First-principles data

At the rev-vdW-DF2 level, Mo(111) slab with adsorbed atomic H shows a shortest bond from adsorbate H to surface Mo of 1.88 Å.